## rhombohedral NaLiGe2Cl6 (R3, No. 146)
DFT (PBEsol) results
remark: doubtful
calculated Eg: 3.1 eV

## tetragonal Sr2ZrSnO6 (P4/mmm, No. 123)
HSE06 hybrid DFT results
calculated Eg: 4.4 eV

## tetragonal Hf2Co (I4/mcm, No. 140)
HSE12+SOC results
calculated Eg: 0.0 eV
experimental value: Hf2Co (E9_3, Fd-3m): band gap 0 eV (a metal, no gap)

## orthorhombic AgNaIn2Te4 (Amm2, No. 38)
HSE06 hybrid DFT results
calculated Eg: 0.9 eV

## monoclinic Ni6Ga2In (C2/m, No. 12)
HSEsol results
calculated Eg: 0.0 eV

## 3R-LaCuO2, -3% (11-20) biaxial strain
r²SCAN0 results
calculated Eg: 4.5 eV

## tetragonal Rh5Zn4Al (P4/mmm, No. 123)
HSE06 hybrid DFT results
calculated Eg: 0.0 eV

## CuInSn2O6 (R3), -4.5% uniaxial strain along [0001], other dimensions held
HSE06 hybrid DFT results
remark: doubtful
calculated Eg: 0.5 eV

## Zr3TiSe8 (Cmmm), -1.5% uniaxial strain along [010]
SOGGA results
calculated Eg: 0.0 eV

## triclinic C4H24Cl2N8NiO8Se4 (P-1, No. 2)
rVV10 results
calculated Eg: 1.3 eV

## tetragonal Mn2FeSi (I4/mmm, No. 139)
PBEsol+SOC results
remark: doubtful
calculated Eg: 0.0 eV

## orthorhombic NiGe (Pnma, No. 62), +2% (001) biaxial strain
r2SCAN meta-GGA results
calculated Eg: 0.0 eV

## tetragonal CoAg6Al (P4/mmm, No. 123), +2.25% biaxial (001) strain at constant perpendicular cell length
TM results
calculated Eg: 0.0 eV

## C15 ScCo2, spin-paired calculation
DFT-LDA results
calculated Eg: 0.0 eV
experimental value: ScCo2 (MgCu2 type, Fd-3m): band gap 0 eV (a metal, no gap)

## rhombohedral Nb6C3N (R3, No. 146)
PBEsol+DMFT results
calculated Eg: 0.0 eV

## RbIn3I4 (Cmmm)
r2SCAN meta-GGA results
calculated Eg: 1.9 eV